At the vdW-DF level, Cs2RbCrF6 (Fm-3m) (remark: doubtful: it includes the strain energy of another functional's geometry) shows a Rb3CrF6–Cs3CrF6 mixing energy (Fm-3m endmembers as reference) of -32.99 meV per atom.